Compound; Space group; Theory; Average hole effective mass (r2SCAN) [mₑ]; Electron DOS mass [mₑ]; Lightest principal electron mass [mₑ]; Heaviest principal electron mass [mₑ]; Splitting between the lowest and next conduction bands at the conduction band minimum [eV]; Valence-band DOS effective mass [mₑ]
K2NiF4-type Ca₂GeO₄; -; a calculation of effective masses (r²SCAN on HSE06's structure, without spin-orbit coupling); 1.42; 0.45; 0.40; 0.62; 1.45; 2.99
YAgTe₂; P3m1, no. 156; a calculation of effective masses (r²SCAN on HSE06's structure, without spin-orbit coupling); 0.51; 2.08; 0.59; 1.29; 1.50; 1.17